* gaseous Ge(OH)(dmamp), name: (1-dimethylamino-2-methyl-2-propoxo)(hydroxo)germanium: binary-encounter-Bethe (BEB) theory on Hartree-Fock orbitals with an ωB97M-V threshold (remark: not checked against measurements) electron-impact ionization rate coefficient (Maxwellian electrons, kT = 2 eV) 6e-16 m³/s, electron-impact ionization rate coefficient (Maxwellian electrons, kT = 3 eV) 4.3e-15 m³/s, electron-impact ionization rate coefficient (Maxwellian electrons, kT = 5 eV) 2.8e-14 m³/s, electron-impact ionization rate coefficient (Maxwellian electrons, kT = 10 eV) 1.5e-13 m³/s
* gaseous Zn(OAc)2, name: bis(acetato)zinc: binary-encounter-Bethe (BEB) theory on Hartree-Fock orbitals with an ωB97M-V threshold (remark: not checked against measurements) electron-impact ionization rate coefficient (Maxwellian electrons, kT = 2 eV) 2.1e-16 m³/s, electron-impact ionization rate coefficient (Maxwellian electrons, kT = 3 eV) 2e-15 m³/s, electron-impact ionization rate coefficient (Maxwellian electrons, kT = 5 eV) 1.5e-14 m³/s, electron-impact ionization rate coefficient (Maxwellian electrons, kT = 10 eV) 8.9e-14 m³/s
* gaseous ZrCl3(Me-amd), name: trichloro(N,N'-dimethylacetamidinato)zirconium: binary-encounter-Bethe (BEB) theory on Hartree-Fock orbitals with an ωB97M-V threshold (remark: not checked against measurements; Hartree-Fock's electronic state may differ from DFT's) electron-impact ionization rate coefficient (Maxwellian electrons, kT = 2 eV) 5e-16 m³/s, electron-impact ionization rate coefficient (Maxwellian electrons, kT = 3 eV) 4.4e-15 m³/s, electron-impact ionization rate coefficient (Maxwellian electrons, kT = 5 eV) 3.1e-14 m³/s, electron-impact ionization rate coefficient (Maxwellian electrons, kT = 10 eV) 1.7e-13 m³/s
* gaseous c-C4H7F, name: fluorocyclobutane: binary-encounter-Bethe (BEB) theory on Hartree-Fock orbitals with an ωB97M-V threshold (remark: not checked against measurements) electron-impact ionization rate coefficient (Maxwellian electrons, kT = 2 eV) 1.3e-16 m³/s, electron-impact ionization rate coefficient (Maxwellian electrons, kT = 3 eV) 1.3e-15 m³/s, electron-impact ionization rate coefficient (Maxwellian electrons, kT = 5 eV) 1e-14 m³/s, electron-impact ionization rate coefficient (Maxwellian electrons, kT = 10 eV) 6.1e-14 m³/s
* gaseous CH2FI, name: fluoroiodomethane: binary-encounter-Bethe (BEB) theory on Hartree-Fock orbitals with an ωB97M-V threshold (remark: not checked against measurements) electron-impact ionization rate coefficient (Maxwellian electrons, kT = 2 eV) 3.5e-16 m³/s, electron-impact ionization rate coefficient (Maxwellian electrons, kT = 3 eV) 2.5e-15 m³/s, electron-impact ionization rate coefficient (Maxwellian electrons, kT = 5 eV) 1.4e-14 m³/s, electron-impact ionization rate coefficient (Maxwellian electrons, kT = 10 eV) 6.6e-14 m³/s
* gaseous Zn(NHtBu), name: (tert-butylamido)zinc: binary-encounter-Bethe (BEB) theory on Hartree-Fock orbitals with an ωB97M-V threshold (remark: not checked against measurements) electron-impact ionization rate coefficient (Maxwellian electrons, kT = 2 eV) 6.5e-16 m³/s, electron-impact ionization rate coefficient (Maxwellian electrons, kT = 3 eV) 4e-15 m³/s, electron-impact ionization rate coefficient (Maxwellian electrons, kT = 5 eV) 2.3e-14 m³/s, electron-impact ionization rate coefficient (Maxwellian electrons, kT = 10 eV) 1.1e-13 m³/s
* gaseous GeH2(PH3), name: dihydrido(phosphine)germanium: binary-encounter-Bethe (BEB) theory on Hartree-Fock orbitals with an ωB97M-V threshold (remark: not checked against measurements) electron-impact ionization rate coefficient (Maxwellian electrons, kT = 2 eV) 7.5e-16 m³/s, electron-impact ionization rate coefficient (Maxwellian electrons, kT = 3 eV) 4.4e-15 m³/s, electron-impact ionization rate coefficient (Maxwellian electrons, kT = 5 eV) 2.2e-14 m³/s, electron-impact ionization rate coefficient (Maxwellian electrons, kT = 10 eV) 8.9e-14 m³/s
* gaseous GeMe2, name: dimethylgermanium: binary-encounter-Bethe (BEB) theory on Hartree-Fock orbitals with an ωB97M-V threshold (remark: not checked against measurements; a structure keeps a stray imaginary mode) electron-impact ionization rate coefficient (Maxwellian electrons, kT = 2 eV) 6.1e-16 m³/s, electron-impact ionization rate coefficient (Maxwellian electrons, kT = 3 eV) 3.6e-15 m³/s, electron-impact ionization rate coefficient (Maxwellian electrons, kT = 5 eV) 1.9e-14 m³/s, electron-impact ionization rate coefficient (Maxwellian electrons, kT = 10 eV) 8.2e-14 m³/s
* gaseous Zn(OSiMe3)2, name: bis(trimethylsiloxo)zinc: binary-encounter-Bethe (BEB) theory on Hartree-Fock orbitals with an ωB97M-V threshold (remark: not checked against measurements) electron-impact ionization rate coefficient (Maxwellian electrons, kT = 2 eV) 3.8e-16 m³/s, electron-impact ionization rate coefficient (Maxwellian electrons, kT = 3 eV) 3.8e-15 m³/s, electron-impact ionization rate coefficient (Maxwellian electrons, kT = 5 eV) 2.9e-14 m³/s, electron-impact ionization rate coefficient (Maxwellian electrons, kT = 10 eV) 1.7e-13 m³/s
* gaseous PdO(OH), name: hydroxooxopalladium: binary-encounter-Bethe (BEB) theory on Hartree-Fock orbitals with an ωB97M-V threshold (remark: not checked against measurements; its ionization threshold is unsure; Hartree-Fock's electronic state may differ from DFT's) electron-impact ionization rate coefficient (Maxwellian electrons, kT = 2 eV) 8.9e-17 m³/s, electron-impact ionization rate coefficient (Maxwellian electrons, kT = 3 eV) 8.8e-16 m³/s, electron-impact ionization rate coefficient (Maxwellian electrons, kT = 5 eV) 6.9e-15 m³/s, electron-impact ionization rate coefficient (Maxwellian electrons, kT = 10 eV) 4.2e-14 m³/s
* gaseous SbOF, name: fluorooxoantimony: binary-encounter-Bethe (BEB) theory on Hartree-Fock orbitals with an ωB97M-V threshold (remark: not checked against measurements) electron-impact ionization rate coefficient (Maxwellian electrons, kT = 2 eV) 1e-16 m³/s, electron-impact ionization rate coefficient (Maxwellian electrons, kT = 3 eV) 9.3e-16 m³/s, electron-impact ionization rate coefficient (Maxwellian electrons, kT = 5 eV) 6.7e-15 m³/s, electron-impact ionization rate coefficient (Maxwellian electrons, kT = 10 eV) 3.8e-14 m³/s
* gaseous SiF3(hfac), name: trifluoro(hexafluoroacetylacetonato)silane: binary-encounter-Bethe (BEB) theory on Hartree-Fock orbitals with an ωB97M-V threshold (remark: not checked against measurements) electron-impact ionization rate coefficient (Maxwellian electrons, kT = 2 eV) 6.5e-17 m³/s, electron-impact ionization rate coefficient (Maxwellian electrons, kT = 3 eV) 7.6e-16 m³/s, electron-impact ionization rate coefficient (Maxwellian electrons, kT = 5 eV) 7.9e-15 m³/s, electron-impact ionization rate coefficient (Maxwellian electrons, kT = 10 eV) 6.7e-14 m³/s
* gaseous Hf(NH2)2(NMe2), name: diamido(dimethylamido)hafnium: binary-encounter-Bethe (BEB) theory on Hartree-Fock orbitals with an ωB97M-V threshold (remark: not checked against measurements; Hartree-Fock's electronic state may differ from DFT's) electron-impact ionization rate coefficient (Maxwellian electrons, kT = 2 eV) 1.9e-15 m³/s, electron-impact ionization rate coefficient (Maxwellian electrons, kT = 3 eV) 8.1e-15 m³/s, electron-impact ionization rate coefficient (Maxwellian electrons, kT = 5 eV) 3.5e-14 m³/s, electron-impact ionization rate coefficient (Maxwellian electrons, kT = 10 eV) 1.4e-13 m³/s
* gaseous HfBr(NMe2)3, name: bromotris(dimethylamido)hafnium: binary-encounter-Bethe (BEB) theory on Hartree-Fock orbitals with an ωB97M-V threshold (remark: not checked against measurements; Hartree-Fock's electronic state may differ from DFT's) electron-impact ionization rate coefficient (Maxwellian electrons, kT = 2 eV) 1.4e-15 m³/s, electron-impact ionization rate coefficient (Maxwellian electrons, kT = 3 eV) 8.7e-15 m³/s, electron-impact ionization rate coefficient (Maxwellian electrons, kT = 5 eV) 4.8e-14 m³/s, electron-impact ionization rate coefficient (Maxwellian electrons, kT = 10 eV) 2.3e-13 m³/s
* gaseous Hf(NHMe)(OMe)3, name: trimethoxo(methylamido)hafnium: binary-encounter-Bethe (BEB) theory on Hartree-Fock orbitals with an ωB97M-V threshold (remark: not checked against measurements; Hartree-Fock's electronic state may differ from DFT's) electron-impact ionization rate coefficient (Maxwellian electrons, kT = 2 eV) 5.3e-16 m³/s, electron-impact ionization rate coefficient (Maxwellian electrons, kT = 3 eV) 3.9e-15 m³/s, electron-impact ionization rate coefficient (Maxwellian electrons, kT = 5 eV) 2.5e-14 m³/s, electron-impact ionization rate coefficient (Maxwellian electrons, kT = 10 eV) 1.4e-13 m³/s
* gaseous ZnCl2(C2H4), name: dichloro(ethylene)zinc: binary-encounter-Bethe (BEB) theory on Hartree-Fock orbitals with an ωB97M-V threshold (remark: not checked against measurements) electron-impact ionization rate coefficient (Maxwellian electrons, kT = 2 eV) 2.3e-16 m³/s, electron-impact ionization rate coefficient (Maxwellian electrons, kT = 3 eV) 2.3e-15 m³/s, electron-impact ionization rate coefficient (Maxwellian electrons, kT = 5 eV) 1.7e-14 m³/s, electron-impact ionization rate coefficient (Maxwellian electrons, kT = 10 eV) 9.1e-14 m³/s